Computed values

Q: What does rev-vdW-DF2 give for CHNH* → CH* + NH* on Si-terminated IrSi(011) (lattice parameters b < a < c) (remark: not checked against measurements)?
A: The ΔEr (each adsorbed species calculated separately) is 1.48 eV.

Task: estimate the r2SCAN-D4//ωB97X-D3(BJ) result for gaseous TiCl3(OEt) (name: trichloro(ethoxo)titanium) (remark: not checked against measurements; the ion is at best metastable).
Answer: adiabatic ionisation potential (AIP) 10.03 eV

Q: What does RPBE-D3//r2SCAN+rVV10 give for BuNH2 adsorbed on β-Si3N4(0001) with 6.0 F and 6.0 NH per nm² (coverage 0.67 × 10¹⁴ cm⁻², molecular state) (remark: not checked against measurements)?
A: The E_slab+ads − E_slab − E_ads,free is -0.55 eV.

Task: estimate the r2SCAN-D4//ωB97X-D3(BJ) result for the unimolecular gas-phase decomposition of Co(NH2)2 to Co(NH2) + NH2 (remark: not checked against measurements).
Answer: bond dissociation energy (BDE) at 0 K 3.45 eV

Q: What does r2SCAN-D4//ωB97X-D3(BJ) give for the gas-phase dissociative ionization e⁻ + MnMe(CO) → Mn(CO)⁺ + CH3 + 2 e⁻ (remark: not checked against measurements; a structure keeps a stray imaginary mode)?
A: The Eth (thermochemical, 0 K) is 9.23 eV.

Task: estimate the r2SCAN on HSE06 geometries result for a vacancy of O next to a vacancy of O in monoclinic ZrO2 in P21/c (charge +1, spin 1/2, on the O site with 4 Zr at a mean 2.21 Å and the O site with 3 Zr at a mean 2.09 Å, about C1 symmetry, nucleus: Zr with 7 O at 2.06 to 2.27 Å, 3.41 Å from the atom with the most spin) (remark: hardly checked against measurements for such a metal; the orbital term is left out, and may be large; the isotropic part lacks core polarization; in a test radical the isotropic part was over 25% off the all-electron value).
Answer: axial hyperfine parameter b of ⁹¹Zr (defined by A∥ = a + 2b) -0.36 MHz

Task: estimate the RPBE//rev-vdW-DF2 result for bond scission in Ta(NH3)Br2* to give TaBr2* and NH3* on the N-terminated ε-TaN(10-11) slab (remark: this method puts whole depositions too far uphill).
Answer: ΔEr (each adsorbed species calculated separately) -0.49 eV

Q: What does PBEsol on r2SCAN geometries give for Pt substituting for Ru at the unstable stacking fault for 1/3[1-100] slip on (0001) in hexagonal Ru in P63/mmc, No. 194 (remark: not checked against measurements; the reference site may not be converged)?
A: The ΔE_seg (site adjacent to the fault plane, nearest position, negative = segregation favored) is -0.334 eV.

Task: estimate the HSE06 on r2SCAN geometries result for an O atom (neighbours Ga at 1.85 Å (which has 4 O), In at 2.21 Å (5 O), In at 2.28 Å (5 O), Zn at 2.40 Å (5 O); 3.46 Å from the defect) at an O vacancy holding two H (charge +1; as one H on metal and a hydroxyl; the missing O was bonded to 1 In and 2 Ga; nearest metals Ga at 2.0 Å, Ga at 2.2 Å, In at 2.3 Å, Zn at 2.9 Å and Zn at 3.0 Å) in amorphous InGaZnO4 (remark: a learned potential made the glass; it may ionize in a larger cell; this form is never the stable one in HSE06).
Answer: site-projected s spin magnetisation (PAW sphere) 0.009 electrons and p-electron spin moment of the atom within its PAW sphere 0.028 electrons

Q: What does optB88-vdW//rev-vdW-DF2 give for CCHCHCCCO* → CCHCHCC* + CO* on Mo(111) (remark: not checked against measurements)?
A: The ΔEr (each adsorbed species calculated separately) is -0.24 eV.

Q: What does HSE06 give for a complex of an interstitial H atom and interstitial O in sapphire (Al2O3) (charge 0, spin 1/2, about C1 symmetry, nucleus: O with 2 Al at 1.80 to 1.89 Å and 1 O at 1.86 Å, part of the defect and with the most spin) (remark: this charge is never the stable one)?
A: The atomic p spin population ρp (PAW sphere) is 0.524 electrons.

Q: What does r2SCAN+rVV10 give for tricarbonyl(trimethylenemethane)ruthenium adsorbed on a full inhibitor layer of acetic acid (bound by AcOH + OH* → C2H3O2* + H2O; 3.4 per nm²) on OH-terminated amorphous SiO2 (4.1 OH nm⁻²) (1.45 nm² surface unit cell) (remark: one patch of a glass that a learned potential made; the slab has a lower form)?
A: The shortest C–O distance between the molecule and an inhibitor (C in the molecule, O in the inhibitor) is 3.03 Å, the Δz of the precursor's Ru from the undisturbed layer's top heavy atom, positive above it is 0.7 Å and the sum of the Bader net atomic charges over the adsorbed molecule is 0.01 e.

Q: What does PBE0-D3(BJ)/SMD//B3LYP-D4 with no outer waters give for the reaction [Ta(O2)2(OH)2(H2O)]⁻ + H2O2 ⇌ [Ta(O2)3(H2O)2]⁻ + H2O in aqueous solution (ligand, in any protonation state: peroxide) (remark: not checked against measurements, and ωB97M-V/SMD's mean absolute error on binding constants is 8.1 log units)?
A: The decadic logarithm of Keq at 25 °C is -1.7.

Task: estimate the PBE0-D3(BJ)//ωB97X-D3(BJ) result for the gas-phase dissociative electron attachment e⁻ + SiH3(nPr) → SiH2(nPr)⁻ + H (remark: not checked against measurements).
Answer: Eth (thermochemical, 0 K) 2.60 eV

Task: estimate the B2GP-PLYP-D3(BJ)//ωB97X-D3(BJ) result for gaseous GeF3Br (name: bromotrifluorogermane) (remark: not checked against measurements).
Answer: adiabatic ionisation potential (AIP) 11.71 eV, VEA 0.41 eV, EA_adiab 1.79 eV and first VDE of the corresponding monoanion 3.63 eV

Task: estimate the rev-vdW-DF2//r2SCAN+rVV10 result for the reaction Hf(OiPr)4 → C12H27HfO4* + H* (by C-H scission; Hf(OiPr)4 = tetraisopropoxohafnium) on bare (110) face of tungsten (1.48 nm² surface unit cell) (remark: not checked against measurements).
Answer: ΔE_rxn (separated reactants → adsorbed products) -3.93 eV